Pb2CdSn2S5(11-20) [R-3m, No. 166], 8.1 Å slab by r²SCAN+rVV10+SOC (remark: doubtful: it includes the strain energy of another functional's geometry) => surface formation energy 0.33 J m-2